Simulation summary

Compound	Symmetry	System	Method	Remark	Mean electron mass [m_e]
monoclinic Ag$_2$BiSbO$_4$	C2, No. 5	-	DFT-LDA	doubtful: it relaxed to a cell whose proportions differ from the given one's by over 8%	0.61
triclinic BaSrCaPbSe$_4$	P$\bar{1}$, No. 2	P-1 order	r2SCAN meta-GGA	doubtful	0.46
tetragonal Be$_2$CuScTe$_4$	I$\bar{4}$2m, No. 121	on the lattice of Be2CuGaTe4	MS2	-	0.45
orthorhombic K$_2$TaNbO$_6$	Imm2, No. 44	-	HSE06 hybrid DFT	-	0.47
trigonal TlNO$_2$ (thallium(I) nitrite)	P3$_1$21, No. 152	+1.2% biaxial strain in the (0001) plane	DFT (PBEsol)	-	1.05
CsKSeF6	P312	-	PBEsol+D3(BJ)	-	2.63
LiHg2AlSe4	I-4	-	HSE06 hybrid DFT	-	0.17
rhombohedral GaS (gallium monosulfide)	R$\bar{3}$m, No. 166	+2.4% uniaxial strain along [11-20]	r2SCAN+D3(BJ)	doubtful	0.49
monoclinic C$_4$H$_{10}$Se	P2$_1$, No. 4	at 1 GPa	optB88-vdW	-	1.02
ZnSiSbP	I212121	-	vdW-DF3-opt2	-	0.11
orthorhombic LuTaO$_4$ (lutetium orthotantalate)	Cmc2$_1$, No. 36	+3% uniaxial strain along [001], other dimensions held	TASK	-	1.51
rhombohedral Sc$_2$InGaO$_6$	R3, No. 146	+1.5% uniaxial strain along [11-20]	r2SCAN meta-GGA	-	0.43